First-principles data

[r2SCAN+rVV10] LuYCl6 (space group R3): volume = 29.0 Å³ per atom
[r²SCAN] LaFePt4 (space group Cmmm): max. atomic moment = 3.32 μ_B, volume magnetization μ0M = 0.40 T, absolute value of the spin polarization at EF = 23 %, energy advantage of parallel spin alignment over the best alternative arrangement = 30 meV per magnetic atom